With PBEsol, we obtain for substitutional Al on the Zn site (Al(Zn)) in ZnIn3AsTe4 (space group P1, triclinic) (1 in 4) (remark: doubtful) a ΔE_sub of 0.5 eV.

With HSE06, we obtain for the CaTaN2 (10-10) surface (space group R-3m, rhombohedral) (4.5 Å film) a work function Φ of 3.0 eV.